1. Ta₃V₅O₂₀ in #1: r²SCAN+U E_form -2.7 eV/atom
2. ScVC₂ in #166: r2SCAN volume per atom 10 Å^3/atom
3. NH4K6Na4Be6In4AlF30 in R3m: r²SCAN+rVV10 E_form -2.9 eV/atom
4. ThBiSb in #62: r²SCAN+rVV10 density ρ 10.13 g/cm3, formation energy with respect to competing phases 26 meV atom⁻¹, cohesive energy per atom 4.71 eV/atom, Fermi-level density of states 0.11 per eV per atom